Computed values

According to BLYP, Na2OsRuF12 [C2, #5] (remark: doubtful: it includes the strain energy of another functional's geometry) has an alloy formation enthalpy from the P312 parent compounds NaRuF6 and NaOsF6 of 0.037 meV/atom.